DFT results

| formula | space group | case | method | remark | net spin on the atom (in its Voronoi cell) [electrons] |
|---|---|---|---|---|---|
| o-hafnium(IV) oxide | Pca2₁, orthorhombic | C-vacancy pair (C_O–V_O), charge +3, spin 1/2, on the O site with 3 Hf at a mean 2.10 Å and the O site with 4 Hf at a mean 2.18 Å, about C1 symmetry, nucleus: Hf with 6 O at 2.02 to 2.18 Å, 2.99 Å from the atom with the most spin | PBEsol on HSE06 geometries | the electron may be partly the host's own | 0.034 |
| 4H-carborundum | - | Ga-Ti pair (Ga_Si–Ti_Si), 4H polytype, charge 0, spin 1/2, on the hexagonal site of Si and the quasi-cubic site of Si, about Cs symmetry, nucleus: Si with 4 C at 1.86 to 1.89 Å, 1.86 Å from the atom with the most spin, mean of 2 alike | PBEsol on HSE06 geometries | probably depends on the cell's size | 0.002 |